Formula & System & Theory & Remark & NQCC C_Q for ¹⁷O [MHz] \\
\hline
amorphous In2O3 & O atom (bonded to 3 In; 2.91 Å from the defect) at interstitial H (charge -1; as H on metal; nearest metals In at 1.9 Å, In at 2.7 Å, In at 2.9 Å, In at 3.1 Å and In at 3.2 Å) & HSE06 on r2SCAN geometries & such values missed their lab check; a learned potential made the glass; usually not the lowest form at this charge & 6.08 \\
amorphous indium zinc oxide with an atomic In:Zn ratio of 2:1 & O atom (bonded to 1 In and 2 Zn; 3.18 Å from the defect) at interstitial H (charge -1; as a hydroxyl; nearest metals Zn at 2.4 Å, In at 2.6 Å, In at 2.7 Å, Zn at 2.8 Å and In at 2.9 Å) & HSE06 on r2SCAN geometries & such values missed their lab check; a learned potential made the glass; it may ionize in a larger cell; metals trap two of the electrons, and in HSE06 such forms are almost never as stable as charge +1; includes a lasting rearrangement of the glass & 1.77 \\